Simulation summary

hydroxylated w-ZnO(0001), bridging OH 5.6 nm⁻², etch step *Zn + *OH + HI(g) → *Zn-I + H2O(g) (HI turning OH into H2O), cell area 1.08 nm² by r2SCAN+rVV10 (remark: not checked against measurements; no saddle was found; the polar slab has an unscreened field) => activation energy Ea referenced to the path's starting point 0.00 eV
organosilicate glass (SiCOH) with one methyl group to three Si (modelled as Si30C10O55H30), reaction Si-CH3 + HBr → Si-Br + CH4 of one molecule with one Si-CH3 bond, at one 1.83 Å bond picked for a low transition state, with the attacked Si bonded to 3 O and 1 C, and the leaving C to 3 H and 1 Si at angles of 110°, 110° and 112° to the bond by rev-vdW-DF2 on r2SCAN+rVV10 geometries (remark: the same calculation in r2SCAN+rVV10 missed its lab check on reaction energies; the glass is a bond-switching model) => final-state energy relative to the free reactant molecule and pristine glass (by-product in the gas phase, negative if exoergic) -0.85 eV